Calculated properties

[GGA-PBEsol] AgAlAs2P2 (C2, no. 5): polycrystalline transverse sound velocity = 2.432 km s⁻¹, elastic Debye temperature θD = 295.9 K
[GGA-PBE] CdHgZn2S4 (Cm): polycrystalline transverse sound velocity = 2.083 km s⁻¹, elastic Debye temperature θD = 243.8 K